| formula | symmetry | method | net magnetic moment μ [Bohr magnetons per atom] |
|---|---|---|---|
| MnSnF4 | P-1 | r2SCAN+U | 0.00 |